Simulation summary

reaction Ru(dmpd)* + O* → Ru* + CH3C(CH2)CHC(CH2)(CH3)O* on Ru(10-15), dmpd: 2,4-dimethylpentadienyl / harmonic transition-state theory on RPBE//rev-vdW-DF2 (remark: a much lower path may exist; an earlier saddle may be higher) / log10 of the forward rate coefficient in s⁻¹ per surface site at 200 °C, for unit coverages of the reactants -13.0 / log10 of the forward rate coefficient in s⁻¹ per surface site at 300 °C, for unit coverages of the reactants -8.5 / log10 of the forward rate coefficient in s⁻¹ per surface site at 400 °C, for unit coverages of the reactants -5.4 / log10 of the reverse rate constant in s⁻¹ at 300 °C, per site at unit coverages 6.5
the reaction MoO2Br2* → MoO2Br* + Br* on Mo(110) precovered with 5.3 Br per nm², 1.12 nm² cell / harmonic transition-state theory on optB88-vdW//rev-vdW-DF2 (remark: the same calculation in rev-vdW-DF2 missed its lab check on clean surfaces' barriers; the layer rearranges into a higher form than its reference, and a lower one may exist; the barrier may be too high, as the path starts above the reactants' lowest state; may be too fast, as any rise to the separated fragments isn't counted) / log10 k$_{fwd}$ (s⁻¹) at 200 °C 7.8 / log10 k$_{fwd}$ (s⁻¹) at 300 °C 8.6 / log10 k$_{fwd}$ (s⁻¹) at 400 °C 9.2
the reaction CH2C(O)CHCCHCH* + O* → CH2C(O)CHCCHC* + OH* on Rh(111) / harmonic transition-state theory on optB88-vdW//rev-vdW-DF2 (remark: the same calculation in rev-vdW-DF2 missed its lab check on barriers) / log10 of the forward rate coefficient in s⁻¹ per surface site at 200 °C, for unit coverages of the reactants -2.3 / log10 of the forward rate coefficient in s⁻¹ per surface site at 300 °C, for unit coverages of the reactants 0.4 / log10 of the forward rate coefficient in s⁻¹ per surface site at 400 °C, for unit coverages of the reactants 2.4 / log10 of the reverse rate constant in s⁻¹ at 300 °C, per site at unit coverages 3.2